First-principles data

1. (101)-oriented ordered PbSe0.5Te0.5 surface [I41/amd], 11.2 Å thick layer: r²SCAN E_vac − E_VBM 4.64 eV